At the DFT (LDA) level, Sn₂Ir in Fm3̄m (+0.8% biaxial strain in the (001) plane) shows a near-Fermi-level density of states (DOS, window half-width ≈ 0.2 eV) of 0.465 states/eV per atom and a ⟨v_F⟩ of 7.197 10⁵ m/s.
At the DFT (r2SCAN) level, Al₄PtCo₂Ir in R3̄m shows a net spin moment of 0.24 μ_B/atom.
At the SevenNet-l3i5 (machine-learned potential) level, Al₅IrNi₂Co₂ in P2/m shows a Hill shear modulus of 61.88 GPa, an E_Hill of 166.9 GPa, a VRH Poisson's ratio of 0.349, a v_L (polycrystal) of 5.922 km/s, a S-wave velocity of the polycrystalline material of 2.852 km/s and a Debye temperature from elastic wave velocities of 413.8 K.
At the DFT (PBEsol) level, Mo₄La₂O₁₅ in P2₁/c shows an atomic volume of 14.5 Å3/atom.